According to rev-vdW-DF2, the reaction Rh(C2H4)(Cp)* → Rh(C2H4)* + (Cp)* on Rh(100) (remark: the barrier may be far too high, as the path may not begin at the reactant's lowest pose) has a Rh-C bond length in the transition state (breaking bond) of 3.06 angstrom, an imaginary frequency of the transition state (magnitude, rigid slab) of 91 cm-1, a net Bader charge of the adsorbate at the transition state of -0.22 e and a ΔZPE‡ (forward) of 0.04 eV.